Task: estimate the r²SCAN+rVV10 result for the (010) facet of pucherite (bismuth vanadate) (5.9 Å thick).
Answer: conduction band minimum below the vacuum level 4.61 eV